{"formula": "Tl₂BaNbCl₈", "sg": "P2/m, no. 10", "xc": "r2SCAN+rVV10", "principal EFG component Vzz at the Tl site [×10²¹ V/m²]": 13.1, "EFG asymmetry (Tl)": 0.37, "principal EFG component Vzz at the Ba site [×10²¹ V/m²]": 8.87, "EFG asymmetry (Ba)": 0.41, "magnitude of CQ(Ba) [MHz]": 50.6, "highest Ba NQR frequency [MHz]": 26.0}
{"formula": "CaZnSi", "sg": "Pnma, no. 62", "xc": "r²SCAN", "principal EFG component Vzz at the Ca site [×10²¹ V/m²]": 0.72, "EFG asymmetry (Ca)": 0.45, "magnitude of CQ(Ca) [MHz]": 0.706, "highest Ca NQR frequency [MHz]": 0.148, "principal EFG component Vzz at the Zn site [×10²¹ V/m²]": 4.70, "EFG asymmetry (Zn)": 0.00}
{"formula": "RbFeBP₂O₈(OH)", "sg": "P2₁/c, no. 14", "xc": "r2SCAN+U", "principal EFG component Vzz at the Rb site [×10²¹ V/m²]": -2.64, "EFG asymmetry (Rb)": 0.98, "magnitude of CQ(Rb) [MHz]": 8.51, "highest Rb NQR frequency [MHz]": 4.89, "principal EFG component Vzz at the Fe site [×10²¹ V/m²]": 2.16, "EFG asymmetry (Fe)": 0.99}
{"formula": "C₂₁H₁₃ClO", "sg": "P1̄, no. 2", "xc": "r2SCAN+rVV10", "principal EFG component Vzz at the O site [×10²¹ V/m²]": -17.2, "EFG asymmetry (O)": 0.14, "magnitude of CQ(O) [MHz]": 10.6, "highest O NQR frequency [MHz]": 3.18, "principal EFG component Vzz at the Cl site [×10²¹ V/m²]": 34.1, "EFG asymmetry (Cl)": 0.12}
{"formula": "Ce3(BO3)2Cl3", "sg": "P63/m", "xc": "r2SCAN+U", "principal EFG component Vzz at the B site [×10²¹ V/m²]": 2.67, "EFG asymmetry (B)": 0.00, "magnitude of CQ(B) [MHz]": 2.62, "highest B NQR frequency [MHz]": 1.31, "principal EFG component Vzz at the O site [×10²¹ V/m²]": -4.76, "EFG asymmetry (O)": 0.96}
{"formula": "Tl2ZnPdF6", "sg": "P4/mmm", "xc": "r²SCAN", "principal EFG component Vzz at the Tl site [×10²¹ V/m²]": -0.45, "EFG asymmetry (Tl)": 0.00, "principal EFG component Vzz at the Zn site [×10²¹ V/m²]": -3.55, "EFG asymmetry (Zn)": 0.00, "magnitude of CQ(Zn) [MHz]": 10.5, "highest Zn NQR frequency [MHz]": 3.14}
{"formula": "Sr₂Rh₄PdSb₃", "sg": "P4̄m2, no. 115", "xc": "r²SCAN", "principal EFG component Vzz at the Sr site [×10²¹ V/m²]": 1.41, "EFG asymmetry (Sr)": 0.91, "magnitude of CQ(Sr) [MHz]": 10.4, "highest Sr NQR frequency [MHz]": 1.62, "principal EFG component Vzz at the Pd site [×10²¹ V/m²]": 0.26, "EFG asymmetry (Pd)": 0.00}
{"formula": "BaZn₃As₃", "sg": "Pm3̄n, no. 223", "xc": "r²SCAN", "principal EFG component Vzz at the Ba site [×10²¹ V/m²]": 0.00, "principal EFG component Vzz at the Zn site [×10²¹ V/m²]": -3.07, "EFG asymmetry (Zn)": 0.00, "magnitude of CQ(Zn) [MHz]": 9.06, "highest Zn NQR frequency [MHz]": 2.72, "principal EFG component Vzz at the As site [×10²¹ V/m²]": 10.5}
{"formula": "TlCuHfSeS₂", "sg": "Cmcm, no. 63", "xc": "r²SCAN", "principal EFG component Vzz at the Hf site [×10²¹ V/m²]": 10.8, "EFG asymmetry (Hf)": 0.14, "magnitude of CQ(Hf) [MHz]": 880, "highest Hf NQR frequency [MHz]": 188, "principal EFG component Vzz at the Se site [×10²¹ V/m²]": 3.48, "EFG asymmetry (Se)": 0.27}
{"formula": "SrRu₄Sb₁₂", "sg": "Im3̄, no. 204", "xc": "r²SCAN", "principal EFG component Vzz at the Sr site [×10²¹ V/m²]": 0.00, "principal EFG component Vzz at the Ru site [×10²¹ V/m²]": 5.48, "EFG asymmetry (Ru)": 0.00, "magnitude of CQ(Ru) [MHz]": 60.9, "highest Ru NQR frequency [MHz]": 18.3, "principal EFG component Vzz at the Sb site [×10²¹ V/m²]": -18.2}
{"formula": "ordered SnAs₀.₂P₀.₈", "sg": "Immm, no. 71", "xc": "r²SCAN", "principal EFG component Vzz at the As site [×10²¹ V/m²]": -2.06, "EFG asymmetry (As)": 0.65, "magnitude of CQ(As) [MHz]": 15.5, "highest As NQR frequency [MHz]": 8.27}
{"formula": "RhCuAl₂", "sg": "Cmme, no. 67", "xc": "r²SCAN", "principal EFG component Vzz at the Rh site [×10²¹ V/m²]": -0.87, "EFG asymmetry (Rh)": 0.14, "principal EFG component Vzz at the Cu site [×10²¹ V/m²]": 2.09, "EFG asymmetry (Cu)": 0.86, "magnitude of CQ(Cu) [MHz]": 11.1, "highest Cu NQR frequency [MHz]": 6.20}